{"compound": "Ca3Ni3PdO8", "space_group": "R-3m", "system": "at 300 K", "method": "r2SCAN+U", "wavenumber below which vibrational modes carry 50% of the heat current [cm^-1]": 78, "wavenumber below which vibrational modes carry 90% of the heat current [cm^-1]": 188}
{"compound": "Cu2Y2O5", "space_group": "Pnma", "system": "evaluated at temperature T = 600 K", "method": "r²SCAN", "wavenumber below which vibrational modes carry 50% of the heat current [cm^-1]": 48, "wavenumber below which vibrational modes carry 90% of the heat current [cm^-1]": 140}
{"compound": "barium disulfide", "space_group": "I4/mcm", "system": "evaluated at temperature T = 300 K", "method": "r2SCAN+rVV10", "wavenumber below which vibrational modes carry 50% of the heat current [cm^-1]": 48, "wavenumber below which vibrational modes carry 90% of the heat current [cm^-1]": 100}
{"compound": "MoBaSbO6", "space_group": "P312", "system": "evaluated at temperature T = 600 K", "method": "r2SCAN+U", "wavenumber below which vibrational modes carry 50% of the heat current [cm^-1]": 54, "wavenumber below which vibrational modes carry 90% of the heat current [cm^-1]": 266}
{"compound": "VO2", "space_group": "Pnma", "system": "at 300 K", "method": "r2SCAN+U", "wavenumber below which vibrational modes carry 50% of the heat current [cm^-1]": 82, "wavenumber below which vibrational modes carry 90% of the heat current [cm^-1]": 293}
{"compound": "zirconia", "space_group": "Pnma", "system": "evaluated at temperature T = 600 K", "method": "r²SCAN", "wavenumber below which vibrational modes carry 50% of the heat current [cm^-1]": 85, "wavenumber below which vibrational modes carry 90% of the heat current [cm^-1]": 274}
{"compound": "In2ZnGeN4", "space_group": "I-42m", "system": "evaluated at temperature T = 600 K", "method": "r²SCAN", "wavenumber below which vibrational modes carry 50% of the heat current [cm^-1]": 70, "wavenumber below which vibrational modes carry 90% of the heat current [cm^-1]": 136}
{"compound": "Ru7Ta", "space_group": "P-6m2", "system": "evaluated at temperature T = 600 K", "method": "r²SCAN", "wavenumber below which vibrational modes carry 50% of the heat current [cm^-1]": 115, "wavenumber below which vibrational modes carry 90% of the heat current [cm^-1]": 192}
{"compound": "ScYO2Te", "space_group": "P21/m", "system": "evaluated at temperature T = 600 K", "method": "r²SCAN", "wavenumber below which vibrational modes carry 50% of the heat current [cm^-1]": 59, "wavenumber below which vibrational modes carry 90% of the heat current [cm^-1]": 298}
{"compound": "Cr2MnZnO6", "space_group": "R3", "system": "evaluated at temperature T = 600 K", "method": "r2SCAN+U", "wavenumber below which vibrational modes carry 50% of the heat current [cm^-1]": 81, "wavenumber below which vibrational modes carry 90% of the heat current [cm^-1]": 246}
{"compound": "Ba2Se3S", "space_group": "P1", "system": "evaluated at temperature T = 300 K", "method": "r2SCAN+rVV10", "wavenumber below which vibrational modes carry 50% of the heat current [cm^-1]": 33, "wavenumber below which vibrational modes carry 90% of the heat current [cm^-1]": 79}
{"compound": "AlSiSe3", "space_group": "P-31m", "system": "at 600 K", "method": "r2SCAN+rVV10", "wavenumber below which vibrational modes carry 50% of the heat current [cm^-1]": 57, "wavenumber below which vibrational modes carry 90% of the heat current [cm^-1]": 105}
{"compound": "Ca2Ge3O8", "space_group": "C2/m", "system": "evaluated at temperature T = 600 K", "method": "r²SCAN", "wavenumber below which vibrational modes carry 50% of the heat current [cm^-1]": 75, "wavenumber below which vibrational modes carry 90% of the heat current [cm^-1]": 265}
{"compound": "SnAg2BaSe2S2", "space_group": "C2", "system": "evaluated at temperature T = 300 K", "method": "r2SCAN+rVV10", "wavenumber below which vibrational modes carry 50% of the heat current [cm^-1]": 25, "wavenumber below which vibrational modes carry 90% of the heat current [cm^-1]": 101}
{"compound": "GaNiS2", "space_group": "I212121", "system": "evaluated at temperature T = 300 K", "method": "r²SCAN", "wavenumber below which vibrational modes carry 50% of the heat current [cm^-1]": 56, "wavenumber below which vibrational modes carry 90% of the heat current [cm^-1]": 118}
{"compound": "terbium indate", "space_group": "P63cm", "system": "evaluated at temperature T = 300 K", "method": "r²SCAN", "wavenumber below which vibrational modes carry 50% of the heat current [cm^-1]": 51, "wavenumber below which vibrational modes carry 90% of the heat current [cm^-1]": 118}
{"compound": "orthorhombic terbium manganite", "system": "evaluated at temperature T = 300 K", "method": "r2SCAN+U", "wavenumber below which vibrational modes carry 50% of the heat current [cm^-1]": 67, "wavenumber below which vibrational modes carry 90% of the heat current [cm^-1]": 325}
{"compound": "Rb2Pt(IO3)6", "space_group": "R-3", "system": "at 300 K", "method": "r²SCAN", "wavenumber below which vibrational modes carry 50% of the heat current [cm^-1]": 34, "wavenumber below which vibrational modes carry 90% of the heat current [cm^-1]": 131}
{"compound": "cesium dodecachlorododecaborate", "space_group": "R-3", "system": "evaluated at temperature T = 300 K", "method": "r²SCAN", "wavenumber below which vibrational modes carry 50% of the heat current [cm^-1]": 19, "wavenumber below which vibrational modes carry 90% of the heat current [cm^-1]": 40}
{"compound": "aluminogermanate sodalite Al3Na4Ge3O12Br", "system": "evaluated at temperature T = 600 K", "method": "r²SCAN", "wavenumber below which vibrational modes carry 50% of the heat current [cm^-1]": 34, "wavenumber below which vibrational modes carry 90% of the heat current [cm^-1]": 112}
{"compound": "GeSb", "space_group": "C2/m", "system": "at 600 K", "method": "r2SCAN+rVV10", "wavenumber below which vibrational modes carry 50% of the heat current [cm^-1]": 38, "wavenumber below which vibrational modes carry 90% of the heat current [cm^-1]": 77}
{"compound": "W5Ge3", "space_group": "I4/mcm", "system": "evaluated at temperature T = 600 K", "method": "r²SCAN", "wavenumber below which vibrational modes carry 50% of the heat current [cm^-1]": 59, "wavenumber below which vibrational modes carry 90% of the heat current [cm^-1]": 208}
{"compound": "HfH2S", "space_group": "R3m", "system": "evaluated at temperature T = 600 K", "method": "r²SCAN", "wavenumber below which vibrational modes carry 50% of the heat current [cm^-1]": 88, "wavenumber below which vibrational modes carry 90% of the heat current [cm^-1]": 151}
{"compound": "Ni2CoP2O8", "space_group": "P21", "system": "evaluated at temperature T = 600 K", "method": "r2SCAN+U", "wavenumber below which vibrational modes carry 50% of the heat current [cm^-1]": 67, "wavenumber below which vibrational modes carry 90% of the heat current [cm^-1]": 153}
{"compound": "IrHfBiO6", "space_group": "P-31c", "system": "evaluated at temperature T = 600 K", "method": "r²SCAN", "wavenumber below which vibrational modes carry 50% of the heat current [cm^-1]": 44, "wavenumber below which vibrational modes carry 90% of the heat current [cm^-1]": 285}
{"compound": "ZrSeS", "space_group": "P3m1", "system": "evaluated at temperature T = 600 K", "method": "r2SCAN+rVV10", "wavenumber below which vibrational modes carry 50% of the heat current [cm^-1]": 48, "wavenumber below which vibrational modes carry 90% of the heat current [cm^-1]": 125}
{"compound": "Bi2Ca2Se5", "space_group": "P-3m1", "system": "evaluated at temperature T = 600 K", "method": "r2SCAN+rVV10", "wavenumber below which vibrational modes carry 50% of the heat current [cm^-1]": 37, "wavenumber below which vibrational modes carry 90% of the heat current [cm^-1]": 111}
{"compound": "InNbO4", "space_group": "P2/c", "system": "at 600 K", "method": "r²SCAN", "wavenumber below which vibrational modes carry 50% of the heat current [cm^-1]": 76, "wavenumber below which vibrational modes carry 90% of the heat current [cm^-1]": 249}
{"compound": "MgBa3Sb2O9", "space_group": "P63/mmc", "system": "evaluated at temperature T = 300 K", "method": "r²SCAN", "wavenumber below which vibrational modes carry 50% of the heat current [cm^-1]": 62, "wavenumber below which vibrational modes carry 90% of the heat current [cm^-1]": 236}
{"compound": "Cr4MnAgS8", "space_group": "F-43m", "system": "evaluated at temperature T = 600 K", "method": "r²SCAN", "wavenumber below which vibrational modes carry 50% of the heat current [cm^-1]": 40, "wavenumber below which vibrational modes carry 90% of the heat current [cm^-1]": 145}
{"compound": "Zn3In2F8", "space_group": "C2/m", "system": "at 300 K", "method": "r2SCAN+rVV10", "wavenumber below which vibrational modes carry 50% of the heat current [cm^-1]": 28, "wavenumber below which vibrational modes carry 90% of the heat current [cm^-1]": 147}
{"compound": "scandium(III) selenide", "space_group": "R-3m", "system": "evaluated at temperature T = 300 K", "method": "r2SCAN+rVV10", "wavenumber below which vibrational modes carry 50% of the heat current [cm^-1]": 59, "wavenumber below which vibrational modes carry 90% of the heat current [cm^-1]": 109}